DFT results

When B on C's site next to interstitial O in 4H-SiC (P63mc) (4H polytype, charge +2, spin 1/2, on the quasi-cubic site of C, about Cs symmetry, nucleus: Si with 4 C at 1.85 to 1.89 Å, 4.46 Å from the atom with the most spin, mean of 2 alike) is calculated with HSE06 hybrid DFT, the spin density integrated over the atom's Voronoi cell is 0.010 electrons, the s-orbital spin population in the atom's PAW sphere is 0.001 electrons, the atomic p spin population ρ_p (PAW sphere) is 0.005 electrons and the d contribution to the site's PAW-sphere spin magnetisation is 0.003 electrons.
We ran scalar-relativistic Hartree-Fock on an isolated pair of neutral Cr and Tl atoms (lowest electronic state found, relative to the separate atoms) (remark: not checked against measurements) and found that its interatomic potential energy U(r) at r = 0.3 Å is 10743.6 eV, its interatomic potential energy U(r) at r = 0.35 Å is 7146.2 eV, its interatomic potential energy U(r) at r = 0.4 Å is 4869.2 eV, its interatomic potential energy U(r) at r = 0.45 Å is 3436.9 eV, its interatomic potential energy U(r) at r = 0.5 Å is 2497.6 eV and its interatomic potential energy U(r) at r = 0.6 Å is 1374.2 eV.
We ran transition-state theory on rev-vdW-DF2//r²SCAN+rVV10 on the reaction N-H* + MoCl5 → N-MoCl4* + HCl at a full inhibitor layer of butylamine (bound by BuNH2 → C4H11N*; 1.7 per nm²), less one molecule per cell, on amorphous Si3N4 with 4.3×10¹⁴ cm⁻² NH2 and 4.3×10¹⁴ cm⁻² NH (1.16 nm² cell, gas at 10 Pa) (remark: not checked against measurements; an unconfirmed saddle; its edge-sharing tetrahedra may be unusually reactive; one patch of a glass that a learned potential made; the separated products may be too high; the slab has a lower form; with estimated vibrations) and found that its log10 of the site-normalized net reaction rate in s⁻¹ at 250 °C, with competing channels neglected is 4.1, its log10 of the site-normalized net reaction rate in s⁻¹ at 400 °C, with competing channels neglected is 4.1 and its log10 of the site-normalized net reaction rate in s⁻¹ at 550 °C, with competing channels neglected is 4.0.
We ran transition-state theory on r²SCAN+rVV10 (no better than guessing on published processes) on the initial uptake of RuO4 after the inhibitor 1,3-dimethylimidazol-2-ylidene (100 Pa; a layer with a one-molecule gap in each cell wherever it stays) on bare Ru(0001) versus methylated amorphous SiO2 (a model of SiOCH), with 2.8 Si-CH3 and 1.4 OH per nm² (precursor at 10 Pa) (remark: this method missed its lab check on sticking probabilities; first steps on ideal surfaces, not a film's selectivity; one patch of a glass that a learned potential made; the slab may have a lower form; this approach missed its lab check on selectivity; uptake on Ru(0001) may be too high; uptake on SiOCH may be too low) and found that its log10 of the uptake selectivity for Ru(0001) over SiOCH (ratio of rates) at 150 °C is 13.2, its log10 of the uptake selectivity for Ru(0001) over SiOCH (ratio of rates) at 250 °C is 11.5 and its log10 of the uptake selectivity for Ru(0001) over SiOCH (ratio of rates) at 350 °C is 10.2.
We ran r2SCAN meta-GGA on an O atom (bonded to 4 In; 3.72 Å from the defect) at interstitial H (charge -1; as H on metal; nearest metals In at 1.8 Å, In at 2.5 Å, In at 2.9 Å, Zn at 3.3 Å and Zn at 3.5 Å) in amorphous mixed oxide of indium, gallium and zinc in the atomic proportions 4:1:1 (remark: such values missed their lab check; a learned potential made the glass; usually not the lowest form at this charge; includes a lasting rearrangement of the glass) and found that its ¹⁷O NMR quadrupolar coupling parameter C_Q is 2.70 MHz and its EFG asymmetry parameter η is 0.56.
When an ordered monolayer of the alcohol C18H38O (R-OH → RO* + H*, R = octadecyl, H* on a surface anion) on bare monoclinic HfO2(-111) (4.58 molecules per nm², 2 per cell) is calculated with r²SCAN+rVV10 on rev-vdW-DF2 geometries (remark: not checked against measurements; protons moved, so the layer isn't quite the equation's product), the ΔE_rxn per molecule (vs uncoated surface + gas, negative if favourable) is -3.00 eV.
When tricarbonyl(2,3-dimethylbutadiene)ruthenium adsorbed on bare W(110) (coverage 0.88 per nm², intact) is calculated with rev-vdW-DF2 (remark: the same calculation in r2SCAN+rVV10 missed its lab check; at best metastable, as a reacted form is lower in r2SCAN+rVV10), the adsorption energy (negative if bound) is -5.09 eV.
We ran r2SCAN meta-GGA on P on Ga's site in wurtzite GaN (P63mc) and found that its nearest-neighbour P–N distance, charge state +2 is 1.70 angstrom and its displacement of P from the lattice site in charge state +2 is 0.00 angstrom.
When an O atom (bonded to 2 In and 1 Ga; 3.63 Å from the defect) at interstitial H (charge +1; as a hydroxyl; nearest metals Zn at 2.5 Å, Zn at 2.6 Å, In at 2.8 Å, Zn at 2.9 Å and Zn at 3.0 Å) in amorphous mixed oxide of indium, gallium and zinc in the atomic proportions 2:1:2 is calculated with LAK on r²SCAN geometries (remark: such values missed their lab check; a learned potential made the glass), the ¹⁷O NMR quadrupolar coupling parameter C_Q is 4.96 MHz.
We ran DD-RSH-CAM on the As_i defect in rhombohedral yttrium oxyfluoride (R-3m) (remark: a lower state may be missing; the guest may have taken a host atom's site; the host's gap may be too wide; this method missed its lab check) and found that its charge-state transition level (+/3+) referenced to the VBM is 4.84 eV, its charge-state transition level (+/3+) under the CBM is 3.69 eV, its charge-state transition level (3−/−) referenced to the VBM is 5.57 eV and its charge-state transition level (3−/−) under the CBM is 2.96 eV.
When a two-atom system of uncharged H and P in free space (lowest electronic state found, head-on collision, by centre-of-mass energy) is calculated with scalar-relativistic CCSD(T) (remark: not checked against measurements), the internuclear separation at closest approach for E = 1 eV is 0.993 angstrom, the internuclear separation at closest approach for E = 3 eV is 0.932 angstrom, the internuclear separation at closest approach for E = 10 eV is 0.802 angstrom, the internuclear separation at closest approach for E = 30 eV is 0.628 angstrom, the internuclear separation at closest approach for E = 100 eV is 0.4014 angstrom and the internuclear separation at closest approach for E = 300 eV is 0.228 angstrom.
When the Te_Ge defect in germanium-I (charge +2, no free-carrier scattering, 1e20 defects/cm³) is calculated with HSE06 (partly with r²SCAN force constants) + T-matrix and Boltzmann transport (remark: the same calculation in r2SCAN missed its lab check on dopants that give free carriers; from a small supercell, whose images affect the defect strongly), the average phonon-defect relaxation rate 1/τ at 0.5 THz, mass mismatch only is 0.0062 ns⁻¹, the average phonon-defect relaxation rate 1/τ at 1 THz, mass mismatch only is 0.12 ns⁻¹, the average phonon-defect relaxation rate 1/τ at 1.5 THz, mass mismatch only is 1.1 ns⁻¹, the average phonon-defect relaxation rate 1/τ at 2 THz, mass mismatch only is 12 ns⁻¹, the average phonon-defect relaxation rate 1/τ at 3 THz, mass mismatch only is 10 ns⁻¹ and the average phonon-defect relaxation rate 1/τ at 4 THz, mass mismatch only is 4.2 ns⁻¹.
We ran ωB97X-D3(BJ) on gaseous SnCl2(NH2)⁺ (singlet, cation of: amidodichlorotin) and found that its distance between the central Sn atom and a coordinating Cl atom is 2.221 angstrom, its r(Sn-N) is 1.911 angstrom, its θ(Cl–Sn–Cl) is 120 degrees and its bond angle ∠(Cl–Sn–N) is 120 degrees.
When the reaction Si-C + NH3 → Si-NH2 + H-C of one molecule with one Si-C bond in amorphous SiBCN with 8% H (modelled as Si28B24N54C8H10) (at one 1.82 Å bond picked as typical, with the attacked Si bonded to 3 N and 1 C, and the leaving C to 2 B and 2 Si at angles of 104°, 111° and 119° to the bond, with the molecule beside it, before it reacts) is calculated with r²SCAN+rVV10 (remark: the glass is a bond-switching model; other bonds change too), the d(Si–C) between the attacked and leaving atoms is 1.96 angstrom, the r(Si_attacked–N_molecule) is 1.75 angstrom, the internuclear distance r from the transferred H to the N of the attacking molecule is 1.01 angstrom and the distance of the transferred hydrogen atom from the leaving carbon atom is 3.25 angstrom.
We ran ωB97M-V without VV10//ωB97X-D3(BJ) on gaseous NbBr5 (name: niobium pentabromide) (remark: not checked against measurements) and found that its mean static electronic polarizability ⟨α⟩ is 24.0 Å3.
We ran r2SCAN meta-GGA on an O atom (bonded to 2 Ga and 1 Zn at 1.80 to 2.03 Å) in amorphous InGaZnO4 with a low mass density of 5.53 g cm⁻³ (defect-free, quenched sample 1) (remark: such values missed their lab check; a learned potential made the glass) and found that its ¹⁷O NMR quadrupolar coupling parameter C_Q is 4.62 MHz and its EFG asymmetry parameter η is 0.54.
We ran r²SCAN+rVV10 on polar Pca2₁ ZrO2 with cation-site fractions of 6.25% Ga and 6.25% Nb (stress-free, one quasi-random Zr28Ga2Nb2O64 cell, single domain, axis 1 the long one and 3 along the polarization as counted from fluorite) (remark: not checked against measurements) and found that its C11 is 321 GPa, its C22 is 368 GPa, its C33 is 375 GPa, its C23 is 123 GPa, its C13 is 92 GPa and its C12 is 118 GPa.
When the removal of AsH3 from gaseous SnCl2(AsH3) to leave SnCl2 is calculated with ωB97M-V//ωB97X-D3(BJ) (remark: not checked against measurements), the BDE at 0 K is 0.31 eV.
We ran r2SCAN meta-GGA on an H atom (neighbours Zn at 1.66 Å (which has 3 O), Zn at 1.73 Å (3 O); nearest O at 2.52 and 2.53 Å) at interstitial H (charge 0; as H on metal; nearest metals Zn at 1.7 Å, Zn at 1.7 Å, Zn at 2.8 Å, Zn at 3.0 Å and Zn at 3.1 Å) in amorphous mixed oxide of indium, gallium and zinc in the atomic proportions 1:3:6 (remark: a learned potential made the glass; the structure isn't a minimum in HSE06; this form is never the stable one in HSE06) and found that its isotropic ¹H HFCC is 431 MHz, its weakest principal hyperfine coupling to the hydrogen-1 nucleus is 430 MHz, its ¹H hyperfine interaction along the principal axis of second-strongest coupling is 431 MHz and its largest-magnitude eigenvalue of the ¹H hyperfine matrix is 432 MHz.
When Al(CH3CH(CH2)CH3)(CH3CH(CH3)O) adsorbed on Al-terminated Al3Ti(110) is calculated with rev-vdW-DF2, the intra-adsorbate C–O bond length is 1.46 angstrom.
We ran transition-state theory on HSE06//r²SCAN+rVV10 with r²SCAN+rVV10's prefactor on one cobalt atom adsorbed on a 1T-phase SnS2 monolayer (remark: the same calculation in r2SCAN+rVV10 missed its lab check on barriers; may depend on the cell and k-mesh) and found that its per-path rate constant for hopping in the lowest-barrier direction at 25 °C is 0.15 s⁻¹, its per-path rate constant for hopping in the lowest-barrier direction at 100 °C is 92 s⁻¹, its per-path rate constant for hopping in the lowest-barrier direction at 250 °C is 140000 s⁻¹ and its per-path rate constant for hopping in the lowest-barrier direction at 400 °C is 8.4e+06 s⁻¹.
When erbium-doped AlN, hexagonal BN-like polymorph with planarity enforced, 4.17% cation-site doping (stress-free, one quasi-random Al46Er2N48 cell) is calculated with GGA-PBEsol (remark: not checked against measurements), the energy relative to the wurtzite-type (B4) structure is 183.0 meV per formula unit.
When an O vacancy in amorphous Ga-Zn oxide (Ga:Zn = 2:1) (mean over samples, Fermi level at the conduction band minimum, against ½O2) is calculated with HSE06 (relaxed in HSE06) (remark: a learned potential made the glass; not checked against measurements), the combined formation (lowest) and long-range migration energy, E_f + E_b, in the +2 charge state is 5.04 eV.
We ran rev-vdW-DF2 on AlCl adsorbed on Al/Ir-terminated IrAl(110) (1.02 nm² cell) and found that its WF at 1.0 per nm² is 5.47 eV, its mean Bader partial charge summed over each adsorbate, at 1.0 adsorbates per square nanometer is 1.12 e, its WF at 2.9 per nm² is 5.78 eV, its mean Bader partial charge summed over each adsorbate, at 2.9 adsorbates per square nanometer is 1.12 e, its WF at 3.9 per nm² is 5.89 eV and its mean Bader partial charge summed over each adsorbate, at 3.9 adsorbates per square nanometer is 1.12 e.
We ran HSE06 hybrid DFT on a vacancy of Ge next to interstitial F in zinc-blende SiGe (F-43m) (an ordered alloy, net spin 2 μB at charge -1 and 1 μB at charge -2) (remark: the spin is unsure) and found that its charge-state transition level (2−/−) referenced to the VBM is 1.03 eV and its charge-state transition level (2−/−) under the CBM is 0.06 eV.
When the product complex in the RhCl2 + SiCl4 abstraction channel of the gas-phase RhCl3 + SiCl3 reaction (doublet) is calculated with ωB97X-D3(BJ), the r_Rh–Cl (extra reactant–reactant bond) is 2.52 angstrom, the Mayer bond index of the additional Rh–Cl bond joining the two reactants is 0.33, the r_Rh–Si (extra reactant–reactant bond) is 2.61 angstrom, the Mayer bond index of the additional Rh–Si bond joining the two reactants is 0.30, the net charge of the first reactant fragment from Hirshfeld population analysis is -0.26 e and the N_α − N_β on the first reactant fragment is 0.97.
When an N atom (in C6H18N3Si; bonded to 2 C and Si; N-C 1.44 to 1.45 Å, N-Si 1.74 Å) of reacted SiH(NMe2)3 (split into C6H18N3Si (on Ru) and H (on Ru)) on bare RuAl(110) (coverage 1.00 per nm²) is calculated with r²SCAN+rVV10 (remark: other products may be lower), the vertical distance above the highest heavy atom of the adsorbate-free surface is 3.5 angstrom.
When the gas-phase dissociative ionization e⁻ + ZrCl(OMe)3 → Zr(OMe)3⁺ + Cl + 2 e⁻ is calculated with PBE0-D3(BJ)//ωB97X-D3(BJ) (remark: not checked against measurements), the thermodynamic threshold (T = 0 K) is 11.00 eV.
When gaseous BCl3(PMe3) (name: trichloro(trimethylphosphine)boron) is calculated with PBE0-D3(BJ)//ωB97X-D3(BJ) (remark: not checked against measurements), the vertical ionisation energy (VIE) is 9.41 eV and the adiabatic ionisation energy (cation relaxes to weakly associated fragments) is 8.72 eV.
When an In atom (bonded to 5 O; 3.97 Å from the defect) at an O vacancy holding two H (charge +2; as one H on metal and a hydroxyl; the missing O was bonded to 4 In; nearest metals In at 1.9 Å, In at 2.2 Å, In at 2.3 Å, In at 2.3 Å and Zn at 3.5 Å) in indium zinc oxide (amorphous, 1 In per 1 Zn) is calculated with r2SCAN meta-GGA (remark: such values missed their lab check, which had only other elements; a learned potential made the glass), the C_Q(¹¹⁵In) is 210 MHz and the EFG asymmetry parameter η is 0.26.
We ran RPBE//rev-vdW-DF2 on the elementary reaction TaBr2* + H* → TaBr* + HBr* on ε-TaN(10-11) with N termination (remark: only an estimate, as no saddle converged) and found that its activation barrier with respect to the separately adsorbed reactants is 2.97 eV.
When a Zn atom (bonded to 4 O at 1.95 to 2.08 Å) in amorphous In-Ga-Zn oxide (In:Ga:Zn = 2:2:1) (defect-free, quenched sample 1) is calculated with HSE06 on r²SCAN geometries (remark: such values missed their lab check; a learned potential made the glass), the C_Q(⁶⁷Zn) is 27.3 MHz.